Simulation summary

180° DW on (21-30) in wurtzite-type GaN, an IDB* broken by a kink at every 2.5 cells, which steps forward by shifting these kinks along, with both directions across the polar axis strained by -4% / r2SCAN+rVV10 (remark: not checked against measurements) / domain wall formation energy (DWE) 488.9 mJ/m² / Ea for one-step motion of the whole domain wall, per unit area 297.4 mJ/m² / electric field that suppresses the barrier to collective motion of the entire domain wall at 0 K 33 MV/cm / domain-to-domain polarization change, ΔP 304.4 μC cm⁻²
180-degree domain wall lying in (010) in ferroelectric Pca21 Hf0.5Zr0.5O2, with the tetragonal pattern reversed and the polar layers shifted by half a cell, cations ordered in planes that alternate along a / r²SCAN (remark: not checked against measurements) / domain wall formation energy (DWE) 371.9 mJ/m² / polarization jump across the domain wall, O kept within its cation tetrahedron 103.9 μC cm⁻²
180° DW on (10-10) in wurtzite-type Al0.870B0.130N, zigzag inversion domain boundary (IDB*), single random configuration of 216 sites / PBEsol on r2SCAN+rVV10 geometries (remark: not checked against measurements) / domain wall formation energy (DWE) 241 mJ/m² / average Peierls-type barrier for one-step motion of a flat domain wall 464 mJ/m²
180-degree domain wall lying in (100) in ferroelectric Pca21 HfO2, with the tetragonal pattern reversed and the polar layers in register / LDA on r2SCAN+rVV10 geometries (remark: not checked against measurements) / domain wall formation energy (DWE) 279.1 mJ/m² / barrier for the whole wall to move one step, with oxygen staying in its cation tetrahedron 953.9 mJ/m²
180-degree domain wall lying in (100) in ferroelectric Pca21 ZrO2, with the tetragonal pattern reversed and the polar layers in register, at -2% biaxial strain across the polar axis / r²SCAN (remark: not checked against measurements) / domain wall formation energy (DWE) 161.9 mJ/m² / barrier for the whole domain wall to move one step, with oxygen crossing the cation plane 34.8 mJ/m² / change in P across the wall, with O moving through the cation plane 130.9 μC cm⁻²
the 180° domain wall on (21-30) in wurtzite Al0.833Ga0.167N, an IDB* with a kink every 2½ cells, whose step moves those kinks, one random arrangement of 216 sites / r2SCAN+rVV10 (remark: not checked against measurements) / domain wall formation energy (DWE) 315 mJ/m²
180° DW on (31-40) in wurtzite-type ZnS, an IDB* broken by a kink at every 3.5 cells, which steps forward by shifting these kinks along, with both directions across the polar axis strained by +4% / GGA-PBEsol (remark: not checked against measurements) / domain wall formation energy (DWE) 121.1 mJ/m² / Ea for one-step motion of the whole domain wall, per unit area 51.7 mJ/m² / domain-to-domain polarization change, ΔP 117.5 μC cm⁻²
180° DW on (21-30) in wurtzite-type Al0.630Sc0.370N, array of kinks spaced 2.5 cells apart on an IDB*, wall moves as the kinks move, one random distribution of the atoms over 216 sites / PBEsol on r2SCAN+rVV10 geometries (remark: not checked against measurements) / domain wall formation energy (DWE) 180 mJ/m²
180-degree domain wall lying in (010) in ferroelectric Pca21 Zr0.944Ti0.056O2, continuous tetragonal order, polar layers lined up across the wall, single disorder realization, 216 sites / LDA on r2SCAN+rVV10 geometries (remark: not checked against measurements; the walls aren't all flat) / domain wall formation energy (DWE) 269 mJ/m²
180-degree domain wall lying in (010) in ferroelectric Pca21 Hf0.750Ce0.250O2, tetragonal mode changing sign across the wall, no offset between polar layers, locally Pbca, one random occupation of a 168-site cell / HSE06 on r2SCAN+rVV10 geometries (remark: not checked against measurements) / domain wall formation energy (DWE) 12 mJ/m² / mean barrier for the wall to move one step, held flat (with oxygen crossing the cation plane) 387 mJ/m²
180° DW on (10-10) in wurtzite-type Al0.574Mg0.213Ti0.213N, zigzag inversion domain boundary (IDB*), single random configuration of 216 sites / HSE06 on r2SCAN+rVV10 geometries (remark: not checked against measurements) / domain wall formation energy (DWE) 179 mJ/m² / average Peierls-type barrier for one-step motion of a flat domain wall 294 mJ/m²
180° DW on (100) in tetragonal PbTiO3 / HSE06 on r2SCAN+rVV10 geometries (remark: not checked against measurements) / domain wall formation energy (DWE) 243.6 mJ/m²
180° DW on (11-20) in wurtzite-type ZnO, armchair inversion domain boundary, -3% biaxial strain perpendicular to the c axis / GGA-PBEsol (remark: not checked against measurements) / domain wall formation energy (DWE) 224.9 mJ/m² / Ea for one-step motion of the whole domain wall, per unit area 192.5 mJ/m² / domain-to-domain polarization change, ΔP 197.4 μC cm⁻²
180° DW on (10-10) in wurtzite-type AgI, IDB* running along the zigzag direction / r²SCAN (remark: not checked against measurements) / domain wall formation energy (DWE) 11.2 mJ/m² / Ea for one-step motion of the whole domain wall, per unit area 63.5 mJ/m² / domain-to-domain polarization change, ΔP 42.5 μC cm⁻²
180° DW on (10-10) in wurtzite-type Al0.917Ga0.083N, zigzag inversion domain boundary (IDB*), single random configuration of 216 sites / PBEsol on r2SCAN+rVV10 geometries (remark: not checked against measurements) / domain wall formation energy (DWE) 257 mJ/m² / average Peierls-type barrier for one-step motion of a flat domain wall 511 mJ/m²
the 180° domain wall on (21-30) in wurtzite AlN, an IDB* with a kink every 2½ cells, whose step moves those kinks / HSE06 on r2SCAN+rVV10 geometries (remark: not checked against measurements) / domain wall formation energy (DWE) 282.7 mJ/m² / Ea for one-step motion of the whole domain wall, per unit area 198.1 mJ/m²